Calculated properties

1. a Σ3(112) grain boundary in Mo with O for its roomy atom, in a 2-fold cell: r2SCAN (VASP, on a learned potential's structure, cutoff ev: 450, mesh ang: 32, semicore: True) segregation energy per defect -0.2 eV
2. a (10-11) grain boundary in Ru with S for its tight atom: r²SCAN segregation energy per defect -1.32 eV, boundary energy -1.04 J/m², excess volume 0.892 Å, specific resistance 0.874 fΩ m²
3. Σ5(310) grain boundary in molybdenum with carbon atoms occupying interstices 1 and 2 in a 2-fold supercell: r2SCAN (VASP, on a learned potential's structure, cutoff ev: 450, mesh ang: 32, semicore: True) segregation energy per defect -2.01 eV, boundary energy -0.18 J/m²
4. Σ11(113) grain boundary in Mo with C at interstitial site 1, S at interstitial site 3 and a vacancy at the most open host site: LDA (Quantum ESPRESSO, on a learned potential's structure) segregation energy per defect -0.93 eV
5. a Σ27(115) grain boundary in Cu with S for its tight atom: r2SCAN (our DFT code, on a learned potential's structure, grain ang: 14, mesh ang: 48) segregation energy per defect -0.5 eV
6. Σ11(332) grain boundary in iridium with chlorine replacing the host atoms at the most spacious and most crowded sites: r2SCAN (our DFT code, on a learned potential's structure, mesh ang: 24, spin orbit: True) segregation energy per defect -2.63 eV
7. Co Σ5(210) GB with S inserted into cavity 1: r²SCAN segregation energy per defect -1.95 eV, boundary energy -0.83 J/m², excess volume 0.778 Å, specific resistance 1.349 fΩ m²
8. Σ3(112) GB in W with P segregated to the large-volume substitutional site: r2SCAN (our DFT code, on a learned potential's structure, mesh ang: 24, spin orbit: True) segregation energy per defect -1.08 eV